| Compound | Symmetry | Case | Method | D(E) averaged from about 0.4 eV below to about 0.4 eV above EF [states/eV per atom] |
|---|---|---|---|---|
| trigonal ordered W₀.₅Mo₀.₅N | P-3m1 | Hf_W defect, 1 of 9 replaced | PBEsol | 0.430 |
| orthorhombic Ta₅Ge₃ | Fmmm | neutral v_Ta defect (4-fold site), supercell of 32 atoms | PBE | 0.393 |
| orthorhombic ordered Hf₀.₅Zr₀.₅Si₂ | F222 | - | r²SCAN | 0.302 |
| 6R-TaS₂ | R3m | - | r²SCAN+rVV10 | 0.510 |
| TaW2Si6 | C2/m | Hf substituting for Ta, 1 in 5 | r²SCAN | 0.211 |
| trigonal TaWS₄ | P-3m1 | - | LDA | 0.322 |
| β-MoGe₂ | I4/mmm | Pb_Mo defect, 1-in-9 doping, with +1% equibiaxial strain parallel to (001) | SCAN | 0.296 |
| tetragonal PtAgIrAu₃ | P4mm | - | PBE | 0.693 |